Computed values

SG4 predicts that neutral interstitial hydrogen (H_{i}) in Sn2Ge5C (#6) (32-site supercell) has a near-Fermi-level density of states (DOS, window half-width ≈ 0.4 eV) of 0.203 states/eV per atom.